DFT results

r²SCAN+rVV10 predicts that monoclinic Cd₂Ge₂Sb₃P [C2, monoclinic] has a magnetic moment of 0.00 μB per atom.
r2SCAN gives orthorhombic Ti₃SnC [Cmcm, orthorhombic] a magnetic moment of 0.00 μB per atom.
r2SCAN predicts that tetragonal CaMg₈Ni₄ [I4/mmm, tetragonal] has a magnetic moment of 0.00 μB per atom.
r²SCAN+U predicts that tetragonal Ba₁₆LaSc₇Mo₈O₄₈ [I4/mmm, tetragonal] (remark: the magnetic order is undecided) has a magnetic moment of 0.05 μB per atom.
optB86b-vdW gives monoclinic ScTiSe₄ [P2/m, monoclinic] a magnetic moment of 0.00 μB per atom.
r²SCAN+rVV10 predicts that LuCoIn4Sn [P4/mmm] has a magnetic moment of 0.00 μB per atom.
r²SCAN+D4 gives Er4C2O [R-3m] (remark: 4f moments left out) a magnetic moment of 0.00 μB per atom.
r2SCAN predicts that hexagonal Sn₅V₃O₁₂F [P6₃/m, hexagonal] has a magnetic moment of 0.00 μB per atom.
r2SCAN predicts that rock-salt YTe [Fm-3m, cubic] has a magnetic moment of 0.00 μB per atom.
HSE06 gives orthorhombic Cu₂SiS₃ [Cmc2₁, orthorhombic] a magnetic moment of 0.00 μB per atom.
r²SCAN+rVV10 gives Zr5Sn4 [P63/mcm] a magnetic moment of 0.00 μB per atom.
r2SCAN gives triclinic Ca₂₄Ru₅WO₃₆ [P-1, triclinic] (remark: the magnetic order is undecided) a magnetic moment of 0.12 μB per atom.
r2SCAN gives monoclinic InAsTe₃ [P2₁/c, monoclinic] a magnetic moment of 0.00 μB per atom.
HSE06+D3 predicts that orthorhombic SrCuScTe₃ [Cmcm, orthorhombic] has a magnetic moment of 0.00 μB per atom.
r2SCAN gives orthorhombic TlSr₂La₂Ni₂O₉ [Fmm2, orthorhombic] a magnetic moment of 0.00 μB per atom.
HSE06+D3 gives triclinic BiAu₃(NO₂)₄(NO₃)₁₆ [P-1, triclinic] a magnetic moment of 0.00 μB per atom.